DFT results

[PET-MAD-S 1.6 (machine-learned potential)] tetragonal YSc2InP4 (I4/mmm): V/N = 21 Å³ per atom